DFT results

one-shot HSE06 on r2SCAN+rVV10 orbitals and geometries run on a free-standing (111) film of 5 cation layers cut from polar orthorhombic (Pca21) ZrO2, polar axis c, with 2 H2O taken up on each face and 1 × (H⁺ taken off on the positive face and H⁺ added on the negative face) per 46 Å² cell (remark: not checked against measurements; sensitive to the arrangement of H; the k-mesh can miss a band edge) finished: ionisation energy of the positively polarised face = 6.93 eV, VBM depth below the vacuum level of the negative polar face = 7.40 eV, E_vac − E_CBM at the positive polar face = 1.33 eV, electron affinity E_vac − EC on the side with negative bound polarization charge = 1.80 eV, calculated bandgap energy (counting any surface states) = 5.60 eV
one-shot HSE06 on r2SCAN+rVV10 orbitals and geometries run on self-supporting (011)-cut sheet of orthorhombic HfO2 (polar space group Pmn2_1, No. 31) made up of 5 layers of cations, indexed on a 3.4 × 5.1 × 3.8 Å cell, 1×2 cell, with 1 × (O²⁻ added on the positive face and O²⁻ taken off on the negative face) per 87 Å² cell (remark: not checked against measurements; it may have no barrier to the lower form; only metastable; the k-mesh can miss a band edge) finished: ionisation energy of the positively polarised face = 7.43 eV, VBM depth below the vacuum level of the negative polar face = 7.97 eV, E_vac − E_CBM at the positive polar face = 2.35 eV, electron affinity E_vac − EC on the side with negative bound polarization charge = 2.89 eV, calculated bandgap energy (counting any surface states) = 5.08 eV